Simulation summary

With DFT (r2SCAN), we obtain for an O atom (bonded to 3 In and 1 Zn; 3.48 Å from the defect) at an O vacancy (charge +2; the missing O was bonded to 2 In and 1 Ga; nearest metals In at 2.2 Å, Ga at 2.9 Å, Zn at 3.2 Å, In at 3.4 Å and Ga at 3.8 Å) in amorphous multicomponent oxide with In, Ga and Zn cations in a mole ratio of 2:1:1 (remark: not checked against measurements; a learned potential made the glass; without the cell's charged background, about 0.2 eV higher per unit of positive charge; with the core hole its sign may differ) an O 1s XPS binding energy shift (initial-state approximation) referenced to the mean of all O sites in the defect-free film of 0.17 eV and an O 1s binding energy shift in the initial-state approximation, relative to the same atom without the defect of -0.07 eV.
With DFT (r2SCAN), we obtain for an O atom (bonded to 1 In and 2 Ga; 3.73 Å from the defect) at an O vacancy holding two H (charge +2; as one H on metal and a hydroxyl; the missing O was bonded to 2 Ga and 2 Zn; nearest metals Ga at 1.8 Å, Ga at 1.9 Å, Zn at 2.6 Å, Zn at 3.4 Å and Zn at 3.6 Å) in low-density amorphous InGaZnO$_{4}$ (5.24 g/cm³) (remark: not checked against measurements; a learned potential made the glass; includes a lasting rearrangement of the glass; without the cell's charged background, about 0.2 eV higher per unit of positive charge; with the core hole its sign may differ) an O 1s XPS binding energy shift (initial-state approximation) referenced to the mean of all O sites in the defect-free film of 0.39 eV and an O 1s binding energy shift in the initial-state approximation, relative to the same atom without the defect of 0.18 eV.
With DFT (r2SCAN), we obtain for an O atom (of a hydroxyl; neighbours Zn at 1.98 Å (which has 4 O), Zn at 2.00 Å (4 O), Zn at 2.09 Å (4 O); H at 1.022 Å; 1.02 Å from the defect) at interstitial H (charge +1; as a hydroxyl; nearest metals Zn at 2.3 Å, Zn at 2.3 Å, Zn at 2.7 Å, Zn at 2.7 Å and Ga at 2.8 Å) in amorphous multicomponent oxide with In, Ga and Zn cations in a mole ratio of 2:1:3 (remark: not checked against measurements; a learned potential made the glass; without the cell's charged background, about 0.2 eV higher per unit of positive charge; with the core hole its sign may differ) an O 1s XPS binding energy shift (initial-state approximation) referenced to the mean of all O sites in the defect-free film of 0.38 eV and an O 1s binding energy shift in the initial-state approximation, relative to the same atom without the defect of 1.40 eV.
With DFT (r2SCAN), we obtain for an O atom (bonded to 1 Ga and 2 Zn; 3.21 Å from the defect) at interstitial H (charge +1; as a hydroxyl; nearest metals Zn at 2.4 Å, Zn at 2.5 Å, Zn at 2.5 Å, Zn at 2.6 Å and Ga at 2.8 Å) in amorphous multicomponent oxide with In, Ga and Zn cations in a mole ratio of 1:3:6 (remark: not checked against measurements; a learned potential made the glass; without the cell's charged background, about 0.2 eV higher per unit of positive charge; with the core hole its sign may differ) an O 1s XPS binding energy shift (initial-state approximation) referenced to the mean of all O sites in the defect-free film of -0.13 eV and an O 1s binding energy shift in the initial-state approximation, relative to the same atom without the defect of 0.12 eV.